Simulation summary

bilayer of H-MoSTe (S-Mo-Te from the bottom) on WSe2 in AbA AbA stacking, sites lettered from the bottom, anions in capitals, strained to a common lattice / LDA (remark: not checked against measurements) / relative energy with respect to AbA BcB stacking 87.38 meV per unit cell / d_int (distance between the layers' facing atomic planes) 3.687 Å / electrostatic potential step Δφ across the slab (vacuum above minus below) 1335.7 mV
monoclinic HfO2 [P21/c], Ta on Hf's site, net spin 1 μB at charge 0 and 2 μB at charge -1 / HSE06 / mass-weighted structural difference ΔQ = (Σ m_i ΔR_i²)^½ between charge states 0 and -1 1.53 amu^½ Å / largest single-atom relaxation between charge states 0 and -1 0.11 Å